Computed values

At the r2SCAN+rVV10 level, P21/c HfO<sub>2</sub> with 18.8% of the cations replaced by Ho, charge-balanced by O vacancies at 4.69% site concentration (fully relaxed, single Hf<sub>26</sub>Ho<sub>6</sub>O<sub>61</sub> SQS) shows an effective coordination number of holmium of 6.6, an average bond length of Ho of 2.276 Å, an effective coordination number of hafnium of 6.4, an average bond length of Hf of 2.116 Å, an effective coordination number of oxygen of 3.3 and an average bond length of O of 2.137 Å.
At the r2SCAN+rVV10 level, tetragonal (P42/nmc) Hf0.5Zr0.5O2 with Ho on 18.8% of the cation sites and compensating vacancies on 4.69% of the O sites (stress-free, one quasi-random Hf13Zr13Ho6O61 cell) (remark: the tetragonal cell is distorted, and is tetragonal only on average; nearer to cubic than to tetragonal) shows an effective coordination number of holmium of 7.3, an average bond length of Ho of 2.323 Å, an effective coordination number of hafnium of 6.8, an average bond length of Hf of 2.136 Å, an effective coordination number of zirconium of 6.8 and an average bond length of Zr of 2.156 Å.